Formula & Symmetry & Case & Method & Remark & Formation energy [eV/atom] \\
\hline
PtCoOSe & R3m & - & PBEsol & - & -0.3 \\
InGaSe2 & - & isolated sheet & PBE+D3(BJ) & doubtful: it includes the strain energy of another functional's geometry & -0.5 \\
TaNb3P4 & Cm, No. 8 & - & PBEsol & - & -1.1 \\
Sb2InP3 & P-6m2, No. 187 & - & PET-MAD-S 1.6 (machine-learned potential) & - & 0.2 \\
Al3AsP2O12 & C2, No. 5 & - & PBEsol & - & -2.5 \\
Bi3SbS4Br4 & Pm & - & PET-OMat-S+D3(BJ) (machine-learned potential) & - & -0.7 \\
caesium bismuth bromide & P-3m1, No. 164 & - & SevenNet-l3i5 (machine-learned potential) & - & -1.4 \\
NbWS3Se & Cm, No. 8 & isolated sheet, layer count 1 & LDA & doubtful: it includes the strain energy of another functional's geometry & -1.0 \\
GaAlPSb & R3m, No. 160 & - & PBE & - & -0.3 \\
copper indium phosphorus selenide & P-31c, No. 163 & - & PET-OMat-S+D3(BJ) (machine-learned potential) & - & -0.2 \\
Sn2GeSi & R-3m, No. 166 & - & optB88-vdW & - & 0.2 \\
In3Al3SbP2As3 & P31m, No. 157 & - & PBEsol & - & -0.3 \\